Simulation summary

amorphous SiO2 with 4.1 OH per nm², SiH3(NSi2H6) adsorbed, 1.45 nm² cell; transition-state theory on optB88-vdW//r²SCAN+rVV10 (remark: not checked against measurements; one patch of a glass that a learned potential made; the slab has a lower form); Arrhenius activation energy for molecular desorption (250 °C) 0.83 eV; 150 °C rate constant for desorption as the intact molecule, as log10(k/s⁻¹) 7.4; 250 °C rate constant for desorption as the intact molecule, as log10(k/s⁻¹) 9.4; 350 °C rate constant for desorption as the intact molecule, as log10(k/s⁻¹) 10.6; 450 °C rate constant for desorption as the intact molecule, as log10(k/s⁻¹) 11.5